Q: What does PBEsol give for orthorhombic TaNiAl in #63 (partner: sapphire(0001))?
A: The PBEsol-calculated work of adhesion of the interface with (0001) sapphire is 2.49 J m⁻² and the wetting ratio on sapphire(0001) (PBEsol) is 0.51.